Computed values

crystal & space group & system & functional & remark & result \\
\hline
In3TeIS & P3m1, No. 156 & on the lattice of In3TeSeS & PBEsol & - & direction-averaged ω$_{p}$ 4.335 eV; intraband plasma energy for polarisation parallel to the basal plane 4.581 eV; intraband plasma frequency ω$_{p}$ (E ∥ c) 3.794 eV; direction-averaged ρλ 17.94 10⁻¹⁶ Ω m²; resistivity–mean free path product in the basal plane 16.34 10⁻¹⁶ Ω m²; bulk resistivity × MFP, c direction 22.30 10⁻¹⁶ Ω m² \\
GaAl$_{2}$N$_{2}$P & P3m1 & uniaxially strained by -0.75% along [11-20] & PBEsol & doubtful & direction-averaged ω$_{p}$ 2.382 eV \\
GaBNSb & P3m1 & +2.4% biaxial strain in the (0001) plane & PBEsol & doubtful & direction-averaged ω$_{p}$ 2.698 eV; intraband plasma energy for polarisation parallel to the basal plane 3.039 eV; bulk resistivity × MFP, c direction 78.23 10⁻¹⁶ Ω m² \\
BaCa$_{2}$Mg & Fm-3m & - & PBEsol & - & direction-averaged ω$_{p}$ 2.327 eV; direction-averaged ρλ 39.45 10⁻¹⁶ Ω m²; ν$_{VRH}$ 0.217; speed of sound (longitudinal, polycrystalline) 3.524 km s⁻¹; speed of sound (shear waves, polycrystal) 2.118 km s⁻¹; elastic-constant Debye temperature T$_{D}$ 209.6 K \\
Pd2InCu3 & P4/mmm & - & PBEsol & - & direction-averaged ω$_{p}$ 6.032 eV; intraband plasma energy for polarisation parallel to the basal plane 6.331 eV; intraband plasma frequency ω$_{p}$ (E ∥ c) 5.385 eV; direction-averaged ρλ 10.82 10⁻¹⁶ Ω m²; resistivity–mean free path product in the basal plane 9.842 10⁻¹⁶ Ω m²; bulk resistivity × MFP, c direction 13.52 10⁻¹⁶ Ω m² \\
TiRuCu$_{4}$ & F-43m & - & PBEsol & - & direction-averaged ω$_{p}$ 2.512 eV; direction-averaged ρλ 15.30 10⁻¹⁶ Ω m²; ν$_{VRH}$ 0.372; speed of sound (longitudinal, polycrystalline) 5.432 km s⁻¹; speed of sound (shear waves, polycrystal) 2.454 km s⁻¹; elastic-constant Debye temperature T$_{D}$ 356.9 K \\
ZrRh$_{2}$Ga & I4/mmm & - & r2SCAN & doubtful & direction-averaged ω$_{p}$ 4.787 eV; intraband plasma energy for polarisation parallel to the basal plane 1.785 eV; resistivity–mean free path product in the basal plane 97.29 10⁻¹⁶ Ω m² \\
Au1 Mg3 N1 & Pm-3m & - & PBEsol & - & direction-averaged ω$_{p}$ 5.010 eV; direction-averaged ρλ 15.33 10⁻¹⁶ Ω m²; ν$_{VRH}$ 0.258; speed of sound (longitudinal, polycrystalline) 5.076 km s⁻¹; speed of sound (shear waves, polycrystal) 2.901 km s⁻¹; elastic-constant Debye temperature T$_{D}$ 388.2 K \\
Ru2Rh & C2/c & on the lattice of Ru2Ni & r2SCAN & doubtful & direction-averaged ω$_{p}$ 6.816 eV \\
LaCu4Pd & F-43m & - & PBEsol & - & direction-averaged ω$_{p}$ 4.154 eV; direction-averaged ρλ 12.38 10⁻¹⁶ Ω m²; ν$_{VRH}$ 0.337; speed of sound (longitudinal, polycrystalline) 4.463 km s⁻¹; speed of sound (shear waves, polycrystal) 2.213 km s⁻¹; elastic-constant Debye temperature T$_{D}$ 300.0 K \\
TaCu$_{2}$Al & Fm-3m & - & PBEsol & - & direction-averaged ω$_{p}$ 4.376 eV; direction-averaged ρλ 13.23 10⁻¹⁶ Ω m²; ν$_{VRH}$ 0.376; speed of sound (longitudinal, polycrystalline) 4.848 km s⁻¹; speed of sound (shear waves, polycrystal) 2.159 km s⁻¹; elastic-constant Debye temperature T$_{D}$ 302.7 K \\
Y$_{2}$PtAu & P4/mmm & - & r2SCAN & - & direction-averaged ω$_{p}$ 6.324 eV; intraband plasma energy for polarisation parallel to the basal plane 6.397 eV; intraband plasma frequency ω$_{p}$ (E ∥ c) 6.177 eV; direction-averaged ρλ 9.199 10⁻¹⁶ Ω m²; resistivity–mean free path product in the basal plane 8.962 10⁻¹⁶ Ω m²; bulk resistivity × MFP, c direction 9.710 10⁻¹⁶ Ω m² \\
Ru2Pt & C2/c & - & PBEsol & doubtful & direction-averaged ω$_{p}$ 4.906 eV; direction-averaged ρλ 7.920 10⁻¹⁶ Ω m² \\
SrAl & Pm-3m & - & PBEsol & - & direction-averaged ω$_{p}$ 5.193 eV; direction-averaged ρλ 13.37 10⁻¹⁶ Ω m² \\
Sr$_{2}$Si$_{3}$Al & P-6m2 & lattice fixed to that of Sr$_{2}$Ga$_{3}$Al & r2SCAN & - & direction-averaged ω$_{p}$ 4.367 eV; intraband plasma energy for polarisation parallel to the basal plane 5.043 eV; intraband plasma frequency ω$_{p}$ (E ∥ c) 2.520 eV; direction-averaged ρλ 18.88 10⁻¹⁶ Ω m²; resistivity–mean free path product in the basal plane 14.60 10⁻¹⁶ Ω m²; bulk resistivity × MFP, c direction 45.62 10⁻¹⁶ Ω m² \\
MoZn$_{3}$ & P4/mmm & lattice fixed to that of TaZn$_{3}$ & PBEsol & doubtful & direction-averaged ω$_{p}$ 5.131 eV; intraband plasma frequency ω$_{p}$ (E ∥ c) 5.131 eV \\
SrCu$_{4}$In & F-43m & - & PBEsol & - & direction-averaged ω$_{p}$ 4.728 eV; direction-averaged ρλ 12.82 10⁻¹⁶ Ω m²; ν$_{VRH}$ 0.327; speed of sound (longitudinal, polycrystalline) 4.180 km s⁻¹; speed of sound (shear waves, polycrystal) 2.121 km s⁻¹; elastic-constant Debye temperature T$_{D}$ 280.2 K \\
MoRh$_{2}$Al & I4/mmm & - & r2SCAN & doubtful & direction-averaged ω$_{p}$ 4.248 eV; intraband plasma energy for polarisation parallel to the basal plane 3.946 eV; intraband plasma frequency ω$_{p}$ (E ∥ c) 4.795 eV; direction-averaged ρλ 11.81 10⁻¹⁶ Ω m²; resistivity–mean free path product in the basal plane 12.30 10⁻¹⁶ Ω m²; bulk resistivity × MFP, c direction 10.94 10⁻¹⁶ Ω m² \\
LaInN & P4/nmm & - & r2SCAN & - & direction-averaged ω$_{p}$ 4.129 eV; intraband plasma energy for polarisation parallel to the basal plane 5.013 eV; intraband plasma frequency ω$_{p}$ (E ∥ c) 0.946 eV; direction-averaged ρλ 17.25 10⁻¹⁶ Ω m²; resistivity–mean free path product in the basal plane 12.12 10⁻¹⁶ Ω m²; bulk resistivity × MFP, c direction 112.9 10⁻¹⁶ Ω m² \\